Computed values

Task: estimate the OFR2 result for Sc2Pt2Al (No. 71).
Answer: formation energy from the elements -1.15 eV/atom

Task: estimate the optB88-vdW result for Mn5Fe2Ni3 (No. 123) (remark: doubtful: it includes the strain energy of another functional's geometry).
Answer: formation energy from the elements 0.07 eV/atom

Task: estimate the r²SCAN+rVV10 result for NbSn2Te6 (C2/m) (remark: doubtful: it includes the strain energy of another functional's geometry).
Answer: formation energy from the elements -0.21 eV/atom

Q: What does r²SCAN give for FeIn3 (P42/mnm) (remark: doubtful: a missing or small moment may come from starting with too little spin, or none)?
A: The formation energy from the elements is 0.14 eV/atom.